Simulation summary

| crystal | space group | case | functional | result |
|---|---|---|---|---|
| Hf4ZrN4 | I4/m | - | PBEsol | bulk modulus B 240 GPa |
| trigonal CdLaAu2Zn2 intermetallic | P-3m1, no. 164 | uniaxial strain ε = +2.25% along [11-20] | SevenNet-0 (machine-learned potential) | strain energy 1.706 meV per atom; uniaxial tensile stress (negative in compression) 1.138 GPa |
| trigonal Hg3Mg5S7Se | P3m1, no. 156 | (0001)-plane biaxial strain: +1% | r2SCAN | unit cell dimension a 4.153 Å; cell parameter along the c axis 26.33 Å; D_calc 4.335 g cm⁻³; average nearest-neighbour interatomic distance 2.486 Å; shortest Se–neighbor distance in the first coordination shell 2.537 Å; maximum distance from Se to its first-shell neighbors 2.679 Å |
| HfPtCuIn | P4222 | - | mBEEF | density of states within about 0.4 eV of the Fermi energy 0.453 states/eV per atom |